Calculations on KInSe2 (I-42d) with HSE06+D3 yield a magnetic moment of 0.00 μ_B/atom.

With r2SCAN, we obtain for MnGa2Se4 (I-4) a magnetic moment of 0.00 μ_B/atom.

Calculations on HfRhGe (Pnma) with r2SCAN yield a magnetic moment of 0.00 μ_B/atom.

Calculations on NiCoV4O12 (P1) with r2SCAN+U (remark: the magnetic order is undecided) yield a magnetic moment of 0.28 μ_B/atom.

With HSE06, we obtain for Ag4O3 (I4_1/amd) a magnetic moment of 0.00 μ_B/atom.

Calculations on Ba2HgO2I2 (C2/m) with HSEsol yield a magnetic moment of 0.00 μ_B/atom.

With r2SCAN, we obtain for Sc5Rh (C2/m) (remark: the magnetic order is undecided) a magnetic moment of 0.00 μ_B/atom.

Calculations on AgCuAl2S4 (I-42m) with r2SCAN yield a magnetic moment of 0.00 μ_B/atom.

Calculations on Ca4As2S (I-42d) with r2SCAN+rVV10 yield a magnetic moment of 0.00 μ_B/atom.

With r2SCAN, we obtain for Mg3Ag6Ga (P2_1/m) a magnetic moment of 0.00 μ_B/atom.

Calculations on Zr4C2O (C2/m) with r2SCAN yield a magnetic moment of 0.00 μ_B/atom.

With r2SCAN, we obtain for Sr2Ag5Cd5 (Pmmm) a magnetic moment of 0.00 μ_B/atom.

With rev-vdW-DF2, we obtain for PaCl5 (C2/c) a magnetic moment of 0.00 μ_B/atom.

With r2SCAN, we obtain for HoMn2Ge2 (I4/mmm) (remark: 4f moments left out) a magnetic moment of 0.00 μ_B/atom.

Calculations on Fe6Ga2B (P-62m) with r2SCAN yield a magnetic moment of 1.67 μ_B/atom.

With revTPSS, we obtain for Y2In (P6_3/mmc) a magnetic moment of 0.00 μ_B/atom.

With r2SCAN, we obtain for CuP2 (P21/c) a magnetic moment of 0.00 μ_B/atom.

Calculations on ZrCu2Si2 (I4/mmm) with r2SCAN yield a magnetic moment of 0.00 μ_B/atom.

Calculations on MnRh4Zn3 (Pmmm) with r2SCAN yield a magnetic moment of 0.50 μ_B/atom.

With r2SCAN+rVV10, we obtain for BeAl2SiN4 (I-42m) a magnetic moment of 0.00 μ_B/atom.

Calculations on Ag6CuF12 (R-3) with r2SCAN (remark: the magnetic order is undecided) yield a magnetic moment of 0.05 μ_B/atom.

Calculations on Sr2Ti3O8 (Cmmm) with r2SCAN+U yield a magnetic moment of 0.00 μ_B/atom.

Calculations on calcite-type ScBO3 (R-3c) with r2SCAN yield a magnetic moment of 0.00 μ_B/atom.

Calculations on Sc3Mg4Al (Immm) with r2SCAN yield a magnetic moment of 0.00 μ_B/atom.